First-principles data

With r2SCAN, we obtain for hexagonal ZnKP (space group P6<sub>3</sub>/mmc, #194) a C11 of 126 GPa, a C12 of 32.9 GPa, a C13 of 11.1 GPa, a C33 of 53.5 GPa and a C44 of 18.9 GPa.
Calculations on monoclinic ZnCuBaP<sub>2</sub> (space group C2/m, #12) with r2SCAN (remark: elastically unstable) yield a C46 of -1.6 GPa.
With r2SCAN, we obtain for ScNi2Al (space group Fm-3m) a C11 of 210 GPa, a C12 of 112 GPa and a C44 of 82.1 GPa.
Calculations on GaTaO4 (space group Cmmm) with r2SCAN yield a C11 of 594 GPa, a C12 of 36.2 GPa, a C13 of 116 GPa, a C22 of 298 GPa, a C23 of 172 GPa and a C33 of 537 GPa.
With r2SCAN, we obtain for TiNb2O7 (space group P1) a C44 of 52.2 GPa, a C55 of 51.6 GPa, a C66 of 47.9 GPa, a C14 of 1.1 GPa, a C15 of 0.1 GPa and a C16 of 0.5 GPa.
Calculations on triclinic FeZn<sub>2</sub>TeO<sub>6</sub> (space group P1, #1) with r²SCAN+U yield a C44 of 43.3 GPa, a C55 of 39.2 GPa, a C66 of 67.0 GPa, a C14 of -4.2 GPa, a C15 of 15.1 GPa and a C16 of -5.2 GPa.
Calculations on tetragonal Sn<sub>2</sub>AgSc (space group P4/mmm, #123) with r2SCAN yield a C11 of 95.4 GPa, a C12 of 75.0 GPa, a C13 of 54.6 GPa, a C33 of 124 GPa, a C44 of 16.4 GPa and a C66 of 34.3 GPa.
Calculations on tetragonal CuRbO (space group I4/mmm, #139) with r2SCAN yield a C11 of 52.3 GPa, a C12 of 23.5 GPa, a C13 of 16.8 GPa, a C33 of 58.8 GPa, a C44 of 6.9 GPa and a C66 of 19.0 GPa.
With r²SCAN+rVV10, we obtain for monoclinic La<sub>5</sub>AsS<sub>5</sub> (space group C2/m, #12) a C46 of -0.7 GPa.
Calculations on orthorhombic Ga<sub>2</sub>AuMg (space group Cmcm, #63) with r2SCAN yield a C44 of 39.8 GPa, a C55 of 46.5 GPa and a C66 of 17.1 GPa.
With r2SCAN, we obtain for orthorhombic Ba<sub>2</sub>BN<sub>2</sub>F (space group Pnma, #62) a C44 of 4.0 GPa, a C55 of 31.3 GPa and a C66 of 22.9 GPa.
Calculations on orthorhombic Al<sub>5</sub>Rh<sub>6</sub>Mg (space group Immm, #71) with r2SCAN yield a C11 of 357 GPa, a C12 of 119 GPa, a C13 of 123 GPa, a C22 of 357 GPa, a C23 of 120 GPa and a C33 of 358 GPa.